Computed values

Q: What does HSE06 on r2SCAN geometries give for a Zn atom (bonded to 4 O at 1.87 to 2.03 Å) in amorphous In-Zn oxide (In:Zn = 1:3) (defect-free, quenched sample 7) (remark: such values missed their lab check; a learned potential made the glass)?
A: The ⁶⁷Zn quadrupolar coupling constant C_Q is -23.5 MHz.

Task: estimate the HSE06 result for an O vacancy near the interface of a-Al2O3 on In2O3(001) in the bixbyite (Ia-3) structure (d = 3.0 Å from interface 1 into a-Al2O3, local coordination 3 × Al) (remark: one site in one model).
Answer: integrated spin density in charge state +1 1 μB, minimum Al–Al distance across the vacancy (q = +1) 2.99 Å and maximum Hirshfeld spin moment on a single atom (Al), charge state +1 0.30 μB

Q: What does r²SCAN give for a defect pair of Te substituting for As and C substituting for As (Te_As–C_As) in CuAu-I ordered GaInAs2 (P-4m2) (In and Ga in alternate (001) planes (the real alloy is mostly random), charge 0, atom: C with 2 Ga at 2.00 to 2.03 Å and 2 In at 2.26 Å, part of the defect)?
A: The QTAIM atomic charge of C in the ground state is -1.20 e.

Task: estimate the r²SCAN result for As substituting for O (As_O) in zincite (ZnO) (spin magnetic moments of 0 and 1 μB in charge states +3 and +2, respectively) (remark: it has rearranged away from the named sites; the same atoms are lower as another defect; one charge is never the lowest (negative U)).
Answer: mass-weighted atomic displacement between the relaxed +3 and +2 charge states 13.57 amu^½ Å and maximum atomic displacement between charge states +3 and +2 1.01 Å

Q: What does r2SCAN molecular dynamics give for one impact of a neutral 25 eV Ar atom on Cl-Si(111) with one Si-Cl bond on each topmost Si atom (0° incidence (along the normal), aimed 0.1 Å from the top Si atom, passing an Cl 2.1 Å above the top at 0.10 Å and an Si at the top at 0.10 Å, slab temperature 0 K) (remark: one trajectory, not a mean)?
A: The Ar projectile depth at deepest penetration (from the topmost host atom, positive downward) is -3.23 Å, the distance of closest approach between the projectile and any Cl atom is 1.58 Å, the highest single-atom silicon recoil energy in the target is 16.85 eV and the highest single-atom chlorine recoil energy in the target is 10.64 eV.

Q: What does r2SCAN with HSE06 band edges give for K substituting for Ta (K_Ta) in orthorhombic Ta3N5 (site 8f (6 N, ⟨d⟩ = 2.09 Å), chemical potentials of the pure elements) (remark: not converged with the cell's size; not checked against measurements)?
A: The defect formation enthalpy with the Fermi energy at midgap is 7.23 eV and the equilibrium charge state for a mid-gap Fermi level is 2 e.

Q: What does r²SCAN give for an O atom (bonded to 2 In and 2 Zn; 3.60 Å from the defect) at an O vacancy holding one H (charge -1; as H on metal; the missing O was bonded to 3 In and 1 Zn; nearest metals In at 2.1 Å, In at 2.1 Å, In at 2.4 Å, Zn at 2.4 Å and Zn at 3.0 Å) in glassy InGaZnO4 (remark: such values missed their lab check; a learned potential made the glass; it may ionize in a larger cell; metals trap two of the electrons, and in HSE06 such forms are almost never as stable as charge +1)?
A: The ¹⁷O quadrupolar coupling constant C_Q is -2.73 MHz and the quadrupolar asymmetry parameter ηQ is 0.17.

Q: What does r2SCAN on HSE06 geometries give for Co on Si's site in 3C-SiC (F-43m) (3C polytype, charge -2, spin 3/2, about Td symmetry, nucleus: C with 4 Si at 1.87 to 1.90 Å, 3.61 Å from the atom with the most spin, mean of 12 alike)?
A: The N↑ − N↓ in the atom's Voronoi cell is 0.004 electrons.

Q: What does HSE06 on r2SCAN geometries give for an O atom (bonded to 3 Ga; 2.97 Å from the defect) at interstitial H (charge +1; as a hydroxyl; nearest metals Ga at 2.3 Å, Ga at 2.5 Å, Ga at 2.6 Å, Ga at 2.7 Å and Ga at 2.9 Å) in amorphous InGaO_x (In/Ga = 1/5) (remark: such values missed their lab check; a learned potential made the glass)?
A: The ¹⁷O quadrupolar coupling constant C_Q is 6.22 MHz.

Q: What does HSE06 give for a missing nitrogen atom with 2 added hydrogen atoms near the interface of SiO2 with the polar faces of GaN (1.3 Å deep in GaN, interface 1, Ga-face (0001) GaN/SiO2) (remark: one site in one model; the defect moves or rebonds away from this site; includes a wider rearrangement of the stack; an unsure charge correction; the passivant doesn't stay bonded at the defect; its depth differs with its charge; not checked against measurements)?
A: The total detachment energy of 2 H to free atoms at unchanged charge state +3 is 3.87 eV, the total detachment energy of 2 H to free atoms at unchanged charge state +2 is 4.51 eV and the Eb relative to 2 isolated H atoms (Eb > 0 if bound), EF at the valence band maximum of GaN is 6.64 eV.

Task: estimate the PBEsol result for a single Cu adatom on the Al_0.75Co_0.25 top layer of Al(111) (remark: the adatom is partly embedded, or the surface buckles under it; the clean slab's structure differs between functionals; the added element's arrangement is assumed).
Answer: adatom–Al bond length (shortest) at the most stable site 2.47 Å, vertical adatom height in the most favourable adsorption site, referenced to the clean surface's outermost atom -0.04 Å, net Bader charge at the lowest-energy adsorption site -1.26 e and adatom local spin magnetic moment, magnitude, by Hirshfeld analysis at the energetically most favourable site 0.00 μB

Q: What does RPBE//r2SCAN+rVV10 give for the reaction HCl(g) → HCl(surface, split or whole) on initially bare MgO(100), after adsorbing 11.4 HCl per nm² (1.41 nm² cell) (remark: not checked against measurements; a rebuilt layer, which a real surface needn't reach)?
A: The mean differential reaction energy over the coverage step from 8.5 per nm² to this coverage is -0.21 eV.

Task: estimate the r2SCAN+rVV10 result for the reaction As-Se + NH3 → As-NH2 + H-Se of one molecule with one As-Se bond in As2Se3 with an amorphous structure (in the product state after cleavage of one typical As–Se bond (length 2.41 Å, As–Se–As angle 94°, As center bound to 3 Se, departing Se to 2 As)) (remark: a learned potential made the glass).
Answer: As–Se distance (attacked atom to leaving atom) 2.99 Å, distance between the attacked As and the N of the molecule 1.87 Å, r(N_mol···H_transferred) 3.16 Å and Se(leaving)–H(transferred) distance 1.48 Å

Task: estimate the r2SCAN+rVV10 result for Sr substituting for Ga (Sr_Ga) in AlGaSb2 (P-4m2) (ordered phase of the alloy).
Answer: QTAIM charge of the Sr atom with the defect in the 0 charge state 1.39 e and QTAIM charge of the Sr atom with the defect in the -1 charge state 1.40 e

Q: What does ωB97M-V/SMD//B3LYP-D4 give for the aqueous cleavage of the Si-Ge bond of Si(GeH3)2(OH)-GeH3 (a cluster model of SiGe) by F⁻ with NH4⁺ (3 further explicit waters, etchant at 1 mol/L, its parts already together, associative path) (remark: this method missed its lab check)?
A: The Gibbs free energy of the reactant complex relative to the separated reactants at 25 °C is 18.5 kJ/mol, the ΔG for forming the first intermediate, an adduct, from the separate reactants at 25 °C is 30.9 kJ/mol, the Gibbs free energy change ΔG on going from the separated reactants to the second TS (Si–Ge scission) at 25 °C is 45.1 kJ/mol, the ΔG of the second intermediate vs. separated reactants (bond broken, new group bound to the center, 25 °C) is 33.9 kJ/mol, the G_rel of the 3rd TS (H transfer, T = 25 °C, zero at separated reactants) is 39.3 kJ/mol and the Gibbs energy ΔG of the post-reactive complex relative to the reactants at infinite separation (25 °C) is -52.0 kJ/mol.

Q: What does HSEsol give for In on Al's site in alpha-Al2O3 (R-3c) (in its lowest form at each charge) (remark: the supercell may bias an open shell's anisotropy; not checked against measurements)?
A: The strain derivative of the defect formation energy, dE_f/dε, for biaxial tension in the (001) plane, q = +1, EF at the VBM is -241 meV/%, the lowest slope of formation energy vs. tensile strain among defect orientations, uniaxial stress along [100], charge +1, Fermi level at the valence band maximum is -98 meV/% and the maximum strain derivative of the defect formation energy over orientations, uniaxial tension along [100], charge state +1, Fermi level at the VBM is -78 meV/%.

Task: estimate the HSE06 result for C on B's site next to Mg on B's site in h-BN (P63/mmc) (at the measured lattice, charge +1, spin 1/2, about C1 symmetry, nucleus: N with 3 B at 1.45 to 1.46 Å, 2.41 Å from the atom with the most spin).
Answer: ¹⁴N Fermi contact hyperfine constant 7.39 MHz, ¹⁴N anisotropic hyperfine constant b (A∥ = a + 2b) 2.36 MHz, N↑ − N↓ in the atom's Voronoi cell 0.037 electrons, PAW-sphere s spin population of the atom 0.003 electrons and PAW-sphere p spin population of the atom 0.029 electrons

Q: What does r²SCAN give for S substituting for P at the Ga core of a 30° Shockley partial in GaP (F-43m) (Burgers vector 1/6⟨112⟩, line along ⟨110⟩, glide plane (111), core structure: glide set, with its core atoms paired along the line, one defect per 15.4 Å of line) (remark: this method missed its lab check in Si; includes the potential of a charged line, which depends on the cell)?
A: The binding energy to the dislocation (positive = attractive) at a Fermi level 0.42 eV above the VBM is 0.41 eV and the binding energy to the dislocation (positive = attractive) at a Fermi level 1.47 eV above the VBM is 0.41 eV.

Q: What does HISS give for N_O defect near the interface between amorphous HfO2 and the amorphous InGa3Zn2O8 beneath it (1.1 Å into the amorphous HfO2 from interface 1, at a site bonded to 3 Hf, Fermi level at the VBM of amorphous InGa3Zn2O8, against N2 molecules and O2 molecules) (remark: one site in one model; includes a wider rearrangement of the stack; not converged with the cell's size; not checked against measurements)?
A: The defect formation energy in charge state +5 is -9.70 eV, the defect formation energy in charge state +4 is -7.20 eV, the defect formation energy in charge state +3 is -3.76 eV, the defect formation energy in charge state +2 is -0.44 eV and the defect formation energy in charge state +1 is 2.57 eV.

Q: What does r2SCAN+rVV10 give for an O atom (in C4H10AlO; bonded to C and Al, and to Ga of the surface; accepting an H bond from O) of the adsorbed product of the step O-H* + AlMe2(OiPr) → O-AlMe(OiPr)* + CH4 on hydroxylated β-Ga2O3(010) at a terminal OH coverage of 5.8 nm⁻² and a bridging OH coverage of 5.8 nm⁻² (at a coverage of 0.73/nm²) (remark: the product may have lower forms)?
A: The length of the O–C bond is 1.46 Å, the length of the O–Al bond is 1.88 Å, the adsorbate–surface O–Ga bond length is 2.14 Å, the H-to-acceptor distance in the hydrogen bond received from oxygen is 2.18 Å and the vertical position with respect to the top non-H surface atom prior to adsorption is -0.2 Å.

Q: What does optB88-vdW on rev-vdW-DF2 geometries give for an ordered monolayer of the thiol C6H6S (R-SH → RS* + ½ H2, R = phenyl) on bare Pd(111) surface (3.81 molecules/nm², 2 per cell) (remark: not checked against measurements; r2SCAN+rVV10's magnetism here may be an artefact)?
A: The grafting energy per molecule from the vapour onto the ungrafted surface (favourable when negative) is -1.92 eV.

Q: What does RPBE//rev-vdW-DF2 give for the reaction Ni(CH2CHCH2)2* → Ni(CH2CHCH2)* + CH2CHCH2* on Al/Ni-terminated NiAl(110) precovered with 2.1 CH3CH(CH2)CH3 per nm² (0.94 nm² cell) (remark: the top lies below the separated reactants or products)?
A: The saddle-point energy with respect to the gaseous reactant is 1.40 eV and the difference in gas-referenced transition-state energy between the covered and clean surfaces (covered − clean) is 0.92 eV.

Q: What does rev-vdW-DF2 give for SiHCl3 adsorbed on Si-terminated C54-TiSi2(111) precovered with 3.9 (Cp) per nm² (1.82 nm² of surface per periodic cell) (remark: this method missed its lab check on clean surfaces; the layer has a lower arrangement that the search missed)?
A: The binding energy to the surface (negative if bound) is -0.38 eV.

Task: estimate the HSE06 on r2SCAN geometries result for a Zn atom (bonded to 4 O; 2.21 Å from the defect) at an O vacancy (charge +2; the missing O was bonded to 1 In, 1 Ga and 2 Zn; nearest metals Ga at 2.2 Å, Zn at 2.2 Å, Zn at 2.3 Å, In at 2.5 Å and Zn at 2.9 Å) in amorphous oxide with a metal composition of In:Ga:Zn = 1:3:6 (remark: such values missed their lab check; a learned potential made the glass).
Answer: ⁶⁷Zn quadrupolar coupling constant C_Q 23.9 MHz

Task: estimate the LAK on r2SCAN geometries result for an In atom (bonded to 6 O; 2.68 Å from the defect) (the lower in coupling of 2 such) at interstitial H (charge +1; as a hydroxyl; nearest metals In at 2.6 Å, In at 2.7 Å, In at 2.7 Å, In at 3.0 Å and In at 3.1 Å) in amorphous In-Ga-Zn oxide (In:Ga:Zn = 4:1:1) (remark: such values missed their lab check, which had only other elements; a learned potential made the glass).
Answer: ¹¹⁵In quadrupole coupling C_Q (eQV_zz/h) -199 MHz

Q: What does r²SCAN give for Si at the Σ7 (321)[-111] symmetric tilt grain boundary in bcc W (substituting on the most compressed W site, one solute atom per 0.94 nm²) (remark: this method missed its lab check)?
A: The impurity segregation energy with respect to the substitutional position in bulk W (negative = attractive) is -1.31 eV.

Task: estimate the r²SCAN result for an O vacancy with extra NH, near the a-HfO2/a-SiO2 interface (1.2 Å into the a-HfO2 from interface 1) (remark: one site in one model; a nearby site is lower; a lower state of another sort isn't counted; a lower structure may be missing; not checked against measurements).
Answer: binding energy with respect to the gas-phase NH radical (positive when bound) for a Fermi level in the middle of the amorphous HfO2 band gap 5.47 eV

Task: estimate the LAK with a full core hole on r2SCAN geometries result for an O atom (neighbours Ga at 1.84 Å (which has 5 O), Ga at 1.85 Å (4 O), Ga at 1.86 Å (4 O)) in amorphous GaZnO_x (Ga/Zn = 2/1) (no defects, quench #3, broadening = 1 eV, energy calibrated to expt. ZnO peak) (remark: not checked against measurements; a learned potential made the glass).
Answer: O K-edge absorption cross section at the 1st of 3 peaks 1.37 Mb, σ_peak (O K-edge, 2nd of 3 peaks) 1.09 Mb and σ_peak (O K-edge XAS, peak 3 of 3) 0.33 Mb

Task: estimate the r2SCAN+rVV10 result for polar orthorhombic (Pca21) ZrO2 with Sr on 6.25% of the cation sites and compensating vacancies on 3.12% of the O sites ((111) film at -2% biaxial strain, one quasi-random Zr30Sr2O62 cell).
Answer: mean polar off-site displacement of the anion sublattice from fluorite 0.267 Å

Task: estimate the PBEsol result for the band of the Mo-Cl stretch of Cl bonded to Mo (one mode per cell) at the reacting site after the step MoO2Cl2 → MoO2Cl* + Cl* on clean (-111) surface of ZrO2 in the monoclinic phase (cell covering 1.3 square nanometres) (remark: not checked against measurements; the product may have lower forms; rough, from few k-points).
Answer: IR band intensity per simulation cell (sum over both field directions parallel to the surface) 2.3 km/mol

Q: What does PBEsol on HSE06 geometries give for a defect pair of Ga substituting for Hf and C substituting for O (Ga_Hf–C_O) in ZrHfO4 (Pc) (polar orthorhombic phase, Hf and Zr in alternate (001) planes, charge 0, spin 1/2, on the O site with 2 Hf and 1 Zr at a mean 2.11 Å, about C1 symmetry, nucleus: Zr with 7 O at 2.08 to 2.24 Å, 3.1 Å from the atom with the most spin) (remark: this charge is never the stable one; the isotropic part lacks core polarization)?
A: The b(⁹¹Zr) (axial hf coupling, A∥ = a + 2b) is -2.14 MHz.

Q: What does HSE06 on r2SCAN geometries give for an O atom (bonded to 2 In and 1 Ga; to 2 In and 2 Ga without the defect; 3.59 Å from the defect) at interstitial H (charge +1; as a hydroxyl; nearest metals Ga at 2.4 Å, In at 2.8 Å, Ga at 2.8 Å, In at 3.0 Å and Ga at 3.1 Å) in amorphous InGaO_x (In/Ga = 1/2) (remark: such values missed their lab check; a learned potential made the glass)?
A: The ¹⁷O quadrupolar coupling constant C_Q is 5.23 MHz.